First-principles data

Task: estimate the r2SCAN+rVV10 result for TlS$_3$Cl (No. 2).
Answer: V/N 26.2 Å³/atom

Task: estimate the r2SCAN+U shifted to the HSE06 gap result for Sr$_2$Cu$_2$CoAlO$_7$ (No. 46).
Answer: direct absorption onset at α = 1 μm⁻¹ 3.31 eV, theoretical onset–gap separation (E$_{onset}$ − E$_{gap}$) 0.00 eV, direct absorption onset at α = 10 μm⁻¹ 3.42 eV, α$_{dir}$(589 nm) 0.00 per μm and ideal solar cell efficiency for a 0.5 μm thick absorber with direct absorption only 2.1 %

Task: estimate the r²SCAN result for Mn$_2$CoAl$_3$ (No. 123).
Answer: intensity reflection coefficient at 450 nm 46 %, intensity reflection coefficient at 550 nm 48 %, intensity reflection coefficient at 633 nm 52 % and intensity reflection coefficient at 650 nm 52 %

Task: estimate the r²SCAN result for K$_8$Au$_2$OSe (No. 65).
Answer: E$_{form}$ -0.66 eV per atom